First-principles data

- perovskite SrTiO3 with 3 Ba for Sr in 4 formula units, lowest arrangement found, (001) film clamped to the lattice of LaNiO3, space group P4mm, pseudocubic axes a ≤ b, single domain at 0 K and fixed strain: r2SCAN+rVV10 with PBEsol's Born charges and ε∞ (remark: this method missed its lab check; for one orientation of the dopants; the cell is polar, so this may be a frozen ferroelectric's response; r2SCAN+rVV10 missed a lab check of how strain shifts anatase's soft mode; omits the quantum motion that keeps real SrTiO3 non-polar) polarization induced by 1 MV/cm (normal to the film, in the softer sense) 1.48 μC/cm², energy density stored at 1 MV/cm (normal to the film, in the softer sense) 0.74 J/cm³
- Al-substituted rutile TiO2 (8-f.u. supercell, 2 Al_Ti, 1 oxygen vacancy), lowest arrangement found, (100) film clamped to the lattice of RuO2, space group Cm, the ideal rutile cell's axes, single domain at 0 K and fixed strain: DFT-LDA (remark: the same calculation in r2SCAN+rVV10 missed its lab check; functionals give different space groups; the cell is polar, so this may be a frozen ferroelectric's response; r2SCAN+rVV10 missed a lab check of how strain shifts anatase's soft mode; undoped rutile TiO2 comes out much too soft) polarization induced by 1 MV/cm (normal to the film, in the softer sense) 2.89 μC/cm², energy density stored at 1 MV/cm (normal to the film, in the softer sense) 1.45 J/cm³
- rutile TiO2 with 1 Mg for Ti and 1 O vacancy in 8 formula units, lowest arrangement found, (001) film at 0% biaxial strain, space group Cm, the ideal rutile cell's axes a ≤ b, single domain at 0 K and fixed strain: r2SCAN+rVV10 with PBEsol's Born charges and ε∞ (remark: this method missed its lab check; r2SCAN+rVV10 missed a lab check of how strain shifts anatase's soft mode; undoped rutile TiO2 comes out much too soft) polarization induced by 1 MV/cm (normal to the film, in the softer sense) 8.43 μC/cm², energy density stored at 1 MV/cm (normal to the film, in the softer sense) 4.12 J/cm³
- Zr-substituted perovskite SrTiO3 (1 Zr on Ti sites per 4 formula units), (001) film at 0% biaxial strain, space group P1, pseudocubic axes a ≤ b, single domain at 0 K and fixed strain: DFT-LDA (remark: the same calculation in r2SCAN+rVV10 missed its lab check; for one orientation of the dopants; the cell is polar, so this may be a frozen ferroelectric's response; its symmetry isn't settled; r2SCAN+rVV10 missed a lab check of how strain shifts anatase's soft mode; omits the quantum motion that keeps real SrTiO3 non-polar) polarization induced by 1 MV/cm (normal to the film, in the softer sense) 7.58 μC/cm², energy density stored at 1 MV/cm (normal to the film, in the softer sense) 4.53 J/cm³
- perovskite SrTiO3, (110) film at 0% biaxial strain, space group R3c, pseudocubic axes a ≤ b, single domain at 0 K and fixed strain: r2SCAN+rVV10 with PBEsol's Born charges and ε∞ (remark: this method missed its lab check; functionals disagree on how polar it is; seems to include a switch that may be irreversible; the cell is polar, so this may be a frozen ferroelectric's response; its symmetry isn't settled; r2SCAN+rVV10 missed a lab check of how strain shifts anatase's soft mode; omits the quantum motion that keeps real SrTiO3 non-polar) polarization induced by 1 MV/cm (normal to the film, in the softer sense) 36.46 μC/cm², energy density stored at 1 MV/cm (normal to the film, in the softer sense) 4.92 J/cm³
- Al-substituted rutile TiO2 (16-f.u. supercell, 2 Al_Ti, 1 oxygen vacancy), lowest arrangement found, (100) film at +2% biaxial strain, space group P1, the ideal rutile cell's axes, single domain at 0 K and fixed strain: r2SCAN+rVV10 with PBEsol's Born charges and ε∞ (remark: this method missed its lab check; the rutile cell can't hold a distortion that may lower it; the cell is polar, so this may be a frozen ferroelectric's response; r2SCAN+rVV10 missed a lab check of how strain shifts anatase's soft mode; undoped rutile TiO2 comes out much too soft) polarization induced by 1 MV/cm (normal to the film, in the softer sense) 7.23 μC/cm², energy density stored at 1 MV/cm (normal to the film, in the softer sense) 3.64 J/cm³
- rutile TiO2 with 2 Al for Ti and 1 O vacancy in 16 formula units, lowest arrangement found, (101) film strained 50% of the way to the lattice of SnO2, space group P1, the ideal rutile cell's axes, single domain at 0 K and fixed strain: r2SCAN+rVV10 with PBEsol's Born charges and ε∞ (remark: this method missed its lab check; the rutile cell can't hold a distortion that may lower it; for one orientation of the dopants; seems to include a switch that may be irreversible; the cell is polar, so this may be a frozen ferroelectric's response; r2SCAN+rVV10 missed a lab check of how strain shifts anatase's soft mode; undoped rutile TiO2 comes out much too soft) polarization induced by 1 MV/cm (normal to the film, in the softer sense) 27.61 μC/cm², energy density stored at 1 MV/cm (normal to the film, in the softer sense) 6.10 J/cm³
- TiO2:Zr (rutile, 1 Zr_Ti in 8 f.u.), (001) film at +2% biaxial strain, space group P1, the ideal rutile cell's axes a ≤ b, single domain at 0 K and fixed strain: DFT (PBEsol) (remark: the same calculation in r2SCAN+rVV10 missed its lab check; functionals disagree on how polar it is; the cell is polar, so this may be a frozen ferroelectric's response; r2SCAN+rVV10 missed a lab check of how strain shifts anatase's soft mode; undoped rutile TiO2 comes out much too soft) polarization induced by 1 MV/cm (normal to the film, in the softer sense) 18.00 μC/cm², energy density stored at 1 MV/cm (normal to the film, in the softer sense) 8.35 J/cm³